Simulation summary

Compound, Symmetry, System, Functional, Remark, Isotropic ²⁷Al HFCC [MHz], ²⁷Al anisotropic hyperfine constant b (A∥ = a + 2b) [MHz]
wurtzite AlN, P63mc, "vanadium (V, which isn't a vacancy) on Al's site, charge 0, spin 1, about C3v symmetry, nucleus: Al with 4 N at 1.88 to 1.90 Å, 3.12 Å from the atom with the most spin, mean of 3 alike", r2SCAN on HSE06 geometries, the isotropic part lacks core polarization, 4.55, 0.57
sapphire (aluminum(III) oxide), -, "Ge_Al-Zn_Al complex, charge -1, spin 1/2, about C3 symmetry, nucleus: Al with 6 O at 1.85 to 2.00 Å, 3.56 Å from the atom with the most spin, mean of 3 alike", PBEsol on HSE06 geometries, this charge is never the stable one; the isotropic part lacks core polarization, 5.98, 0.71